DFT results

Q: What does HSE06 give for rubidium potassium zinc phosphide (RbKZn₂P₂) in P3̄m1?
A: The formation energy per atom is -0.50 eV per atom.

Task: estimate the r2SCAN+D3(BJ) result for neutral H in an interstitial position (Hᵢ) in cesium cadmium vanadium chloride (CsCdVCl₆) in P312 (simulation box of 27 atoms).
Answer: total spin magnetic moment of the cell 7 μB and largest atomic spin magnetic moment 2.207 μB

Q: What does PBEsol give for a neutral Ag-on-Cd antisite defect (Ag_Cd) in intermetallic CeAgCd₂ in Fm3̄m (vs. pure elements, 32 atoms/cell)?
A: The ΔEf is 0.26 eV.

Q: What does DD-RSH-CAM give for Ca substituting for Ba (Ca_Ba) in barium gadolinium palladium oxide (BaGd₂PdO₅) in P4/mbm (1 of 4 replaced)?
A: The computed largest Eg near the Fermi energy is 5.189 eV, the computed E_gap (HOMO-LUMO) is 5.189 eV, the total spin magnetic moment of the cell is 56 μB and the largest atomic spin magnetic moment is 6.975 μB.

Q: What does r2SCAN+D3(BJ) give for Ge substituting for Te (Ge_Te) in 1T-TiTe₂ (1 of 18 replaced)?
A: The lattice parameter a is 3.768 Å, the unit cell dimension c is 6.491 Å, the average bond length at the dopant site (3 nearest neighbors) is 2.588 Å and the change in average atomic volume is -1.489 %.

Task: estimate the r²SCAN result for As substituting for V in YVO4 in I41/amd (1 in 8).
Answer: energy of substitution 4.01 eV

Q: What does PBEsol give for intermetallic CrAl₈(001) surface in I4/mmm (film thickness 5.9 Å)?
A: The surface energy per unit area is 1.36 J m-2.

Task: estimate the r²SCAN result for Ta substituting for Ni (Ta_Ni) in nickel aluminum oxide (NiAl₂O₄) in I4₁/amd (1 of 4 replaced).
Answer: spin polarisation of the electronic states near the Fermi level -18.67 %, total spin magnetic moment of the cell 3 μB and largest atomic spin magnetic moment 1.387 μB

Q: What does PBEsol give for a neutral vacant Pd site (Va_Pd) (site 5 of 5) in intermetallic Pd₁₂AuIn₃ in P4/mmm (simulation box of 32 atoms)?
A: The electronic density of states near the Fermi level (within about 0.4 eV) is 0.783 states/eV per atom.

Task: estimate the HSE06 result for intermetallic Au₂Ag₃In₂(001) surface in C2/m (film thickness 13.1 Å) (remark: doubtful).
Answer: electronic density of states near the Fermi level (within about 0.2 eV) 0.335 states/eV per atom

Task: estimate the optB88-vdW result for intermetallic FePd₆Zn₅ in C2/m.
Answer: computed electronic band gap 0.00 eV

Task: estimate the PBEsol result for Ga substituting for Zn (site 2 of 2) in CaZn2O3 in P3m1 (1 in 8).
Answer: energy of substitution -0.36 eV

Task: estimate the HSE06+D3(BJ) result for a neutral vacant Se site (Va_Se) (site 2 of 3) in Sb₆S₂Se₃Te₄ in P1 (simulation box of 30 atoms).
Answer: computed largest Eg near the Fermi energy 0.550 eV and computed E_gap (HOMO-LUMO) 0.550 eV

Task: estimate the r²SCAN result for Ba₂HgAsSb in P2₁/m.
Answer: computed minimum direct band gap 0.471 eV

Task: estimate the r²SCAN result for Sn substituting for Ga (Sn_Ga) in scandium gallium aluminum nitride (Sc₂GaAl₂N₅) in R3̄m (1 of 4 replaced).
Answer: energy of substitution 2.27 eV

Q: What does HISS+SOC give for a (001) surface slab of intermetallic Mg₄PdBi (film thickness ~10 Å, plane indexed on the ordered lattice, Cd replacing the outermost Mg atoms)?
A: The computed electronic band gap is 0.00 eV.